Simulation summary

formula, space group, theory, result
monoclinic CoRhIr2, C2/m, r²SCAN, net magnetic moment μ 0.0 μ_B/atom
cubic Mg3PN, Pm-3m, r²SCAN, mean net atomic charge of Mg from Bader analysis 1.67 e; mean net atomic charge of P from Bader analysis -2.48 e; mean net atomic charge of N from Bader analysis -2.54 e
trigonal FrK2Yb(PO4)2, P-3m1, r²SCAN, average electron effective mass 28.00 m_e
orthorhombic RbCeF4, Pnma, r²SCAN+U shifted to the HSE06 gap, refractive index extrapolated to infinite wavelength 1.51; high-frequency dielectric constant 2.27; RI at 589 nm 1.51; Δn(λ → ∞) 0.012; refractive-index anisotropy at 589 nm 0.012; Abbe number 100
antiperovskite Mg3AsN, Pm-3m, r²SCAN, shear modulus G 80.4 GPa; Young's modulus 188 GPa; Poisson ratio 0.17; volumetric mass density 3.62 g cm⁻³; B 95.3 GPa; universal elastic anisotropy index 0.04
α-Cu3V2O8, P-1, r²SCAN, mean Bader basin volume V_Bader of Cu 10.5 Å³; mean Bader basin volume V_Bader of V 7.3 Å³; mean Bader basin volume V_Bader of O 13.7 Å³
Ba2Co3F10, C2/m, HSE, calculated E_gap 5.0 eV
Ca3Ni4Zn4, I-43m, r²SCAN, mean Bader basin volume V_Bader of Ca 14.7 Å³; mean Bader basin volume V_Bader of Ni 16.6 Å³; mean Bader basin volume V_Bader of Zn 21.6 Å³